Computed values

H–Si–NH–Si–OH dimers
functional: DFT (PBE)
E_strain + E_steric: -0.03 eV per dimer
electron removal energy: 3.97 eV

VW₂B₄ [P4₂/mmc]
functional: DFT (r2SCAN)
magnetic moment per atom: 0.00 μB/atom

LaRhSb(100) [Pnma]
functional: r2SCAN+rVV10
work function φ: 2.36 eV

YNi [Pm-3m]
functional: DFT (PBE)
D_calc: 6.30 g/cc
E_coh: 4.85 eV/atom
N(E_F): 0.70 per eV per atom